Computed values

| compound | space group | case | functional | remark | result |
|---|---|---|---|---|---|
| MnNa2SiSe4 | #81 | - | hybrid DFT (HSE06) | - | largest local spin magnetic moment μ_spin 4.462 Bohr magnetons |
| PtMnO3 | #148 | - | DFT (PBEsol) | - | largest local spin magnetic moment μ_spin 4.174 Bohr magnetons |
| RhNiF6 | #147 | - | DFT (LDA) | - | largest local spin magnetic moment μ_spin 1.588 Bohr magnetons |
| Co2Au2TeO6 | #12 | - | OFR2 | - | largest local spin magnetic moment μ_spin 2.590 Bohr magnetons |
| VBaNaF6 | #149 | +1% biaxial strain in the (0001) plane | DFT (r2SCAN) | - | largest local spin magnetic moment μ_spin 1.858 Bohr magnetons; strain energy Es 0.477 meV per atom; mean in-plane stress σ∥ (positive = tensile) 0.613 GPa |
| AlGdH6 | #166 | - | DFT (PBEsol) | - | largest local spin magnetic moment μ_spin 6.765 Bohr magnetons |
| FeTl2Se2 | #72 | on the lattice of K2FeSe2 | HISS | doubtful: it relaxed to a cell whose proportions differ from the given one's by over 8% | largest local spin magnetic moment μ_spin 3.658 Bohr magnetons |
| VMg4O5 | #87 | spins 120° spiral | AM05 | - | largest local spin magnetic moment μ_spin 2.073 Bohr magnetons; E − E(FM start) -75.98 meV per V atom |
| Co4Fe4SiGe3 | #2 | - | DFT (r2SCAN) | doubtful: this method may have relaxed the cell to another structure than the given one | largest local spin magnetic moment μ_spin 2.860 Bohr magnetons |
| MnIn3Mg2S8 | #166 | at 1 GPa | hybrid DFT (HSE06) | - | largest local spin magnetic moment μ_spin 4.175 Bohr magnetons |
| Cu3CoNi4O8 | #166 | on the lattice of Pd4CoCu3O8 | hybrid DFT (HSE06) | doubtful | largest local spin magnetic moment μ_spin 1.375 Bohr magnetons |
| C14H20MnN2O10 | #2 | - | mTASK | - | largest local spin magnetic moment μ_spin 4.725 Bohr magnetons |